Simulation summary

Compound & Space group & Theory & Remark & Result \\
\hline
BaHgF4 & R-3m & PET-MAD-S 1.6 (machine-learned potential) & - & elastic modulus C$_{44}$ 24.88 GPa; Poisson's ratio (Hill) 0.438 \\
AlPN2 & P-6m2 & revPBE & doubtful & mean Fermi speed 4.829 10⁵ m/s \\